Calculated properties

crystal  space group  case  method  remark  principal ¹⁷⁷Hf hyperfine value (smallest in size) [MHz]  principal ¹⁷⁷Hf hyperfine value (middle in size) [MHz]  principal ¹⁷⁷Hf hyperfine value (largest in size) [MHz]
monoclinic hafnium dioxide  P2$_1$/c, no. 14  O vacancy defect paired with a Ca atom occupying a Hf lattice site, charge +1, spin 1/2, on the O site with 3 Hf at a mean 2.08 Å, about C1 symmetry, nucleus: Hf with 7 O at 2.02 to 2.24 Å, 2.12 Å from the atom with the most spin  HSE06  this charge is never the stable one; the isotropic part lacks core polarization  -17.4  -18.2  -19.7
HfZrO$_4$ (hafnium zirconate)  Pc, no. 7  C atom occupying an O lattice site paired with an Al atom occupying a Zr lattice site, polar orthorhombic phase, Hf and Zr in alternate (001) planes, charge 0, spin 1/2, on the O site with 1 Hf and 2 Zr at a mean 2.11 Å, about C1 symmetry, nucleus: Hf with 7 O at 2.09 to 2.24 Å, 3.11 Å from the atom with the most spin  HSE06  the isotropic part lacks core polarization  20.0  20.2  23.9